Simulation summary

| formula | case | functional | remark | sum of the two in-plane components of the infrared intensity per cell [km/mol] |
|---|---|---|---|---|
| (101) surface of α-cristobalite SiO$_2$ with 4.9 Q³ silanols/nm² | band of the symmetric Si-C stretch of CH3 bonded to Si (mixed with the symmetric Si-O stretch of O bonded to two Si; one mode per cell) at the reacting site before the step O-SiMe3* + BCl3 → O-BCl2* + SiMe3Cl (earlier: SiMe3(NMe2) binds at O-H and loses NMe2 as HNMe2), 1.6 nm² cell | GGA-PBEsol | not checked against measurements; less sure, as it couples to atoms that were held; rough, from few k-points | 9.0 |